Cd1 Cl4 Li2 [Cm, No. 8]; r2SCAN+rVV10; magnetic moment: 0.00 μB per atom
Mg1 Ni3 O4 [Pm$\bar{3}$m, No. 221]; r2SCAN+U; formation energy: -1.70 eV per atom